DFT results

According to r2SCAN, InCrS3 (indium chromium sulfide) in R-3, #148 has a mean atomic volume of 19.6 Å^3/atom.
According to r²SCAN+rVV10, AgAl2SbTe2 in I-4m2 has a mean atomic volume of 29.9 Å^3/atom.
At the optB86b-vdW level, AlS in R-3m shows a calculated energy band gap of 1.36 eV.
At the r²SCAN+U level, Cu3Ta7O19 (copper tantalum oxide) in P2_1/m, #11 shows a calculated density of 8.58 g/cm3 and an energy relative to the most stable decomposition products of 9 meV atom⁻¹.
At the an independent-particle absorption spectrum (r²SCAN+rVV10, shifted to HSE06's gap) level, Zn7Al2O14H14Br6F4 in P-1 shows a calculated absorption onset relative to the band gap of 0.06 eV and a birefringence value (Δn) at λ = 589 nm of 1.133.
At the r²SCAN+U level, TiV2O6 (titanium vanadium oxide) in Cm, #8 shows an ω_max(Γ) without LO-TO splitting of 841 cm-1, a relative contribution of the strongest band to the total infrared intensity of 21 %, a maximum IR mode intensity of 3233 km/mol per formula unit, a total integrated infrared absorption intensity per unit volume of 156.51 km/mol per Å³ and a ν (strongest IR line) of 473 cm-1.
According to r2SCAN, Cs2PbGe in I41cd has a shear modulus of 6 GPa and an E of 16 GPa.
At the r²SCAN+rVV10 level, DySi3O in P-3m1, #164 shows a calculated density of 4.79 g/cm3 and an energy relative to the most stable decomposition products of 9 meV atom⁻¹.
According to r²SCAN+U, Ni2PtGeO6 in R3 has a ΔH_f of -1.24 eV atom⁻¹.
According to r2SCAN, intermetallic PdBe2 in Pnma, #62 has a shear modulus of 91 GPa and an E of 231 GPa.
At the HSE06 level, CaCeCu2O4 (calcium cerium copper oxide) in C2/m, #12 (temperature: 300, grain: 50) shows a lattice part of the thermal conductivity parallel to c at 300 K (Boltzmann transport theory, HSE06 hybrid DFT) of 8.27 W/mK and a bulk-normalised phonon thermal conductivity κ_ph/κ_ph,bulk at grain size d = 50 nm and T = 300 K (HSE06) of 41 %.
According to r²SCAN+rVV10, the (0001) surface of InAl4BiSb4 in R3m (remark: may be polar) has a surface energy per unit area of 0.64 J/m².